Ge₃As₂P (space group C2/m) / r²SCAN + SOC / spin splitting of the valence band: 0.00 meV / valence-band linear Rashba/Dresselhaus spin-splitting coefficient: 0.00 eV Å / conduction-electron spin splitting: 0.00 meV / k-linear conduction-band spin-splitting coefficient: 0.00 eV Å
HfNb(PO₄)₃ (space group R3c) / r²SCAN + SOC / spin splitting of the valence band: 0.00 meV / conduction-electron spin splitting: 0.00 meV
ordered Rb₀.₇₅Li₀.₂₅Pb (space group Cmcm) / r²SCAN + SOC / spin splitting of the valence band: 0.00 meV / valence-band linear Rashba/Dresselhaus spin-splitting coefficient: 0.00 eV Å / conduction-electron spin splitting: 0.00 meV / k-linear conduction-band spin-splitting coefficient: 0.00 eV Å
Ba₂SnS₄ (space group P2₁/m) / r²SCAN + SOC / spin splitting of the valence band: 0.00 meV / valence-band linear Rashba/Dresselhaus spin-splitting coefficient: 0.00 eV Å / conduction-electron spin splitting: 0.00 meV / k-linear conduction-band spin-splitting coefficient: 0.00 eV Å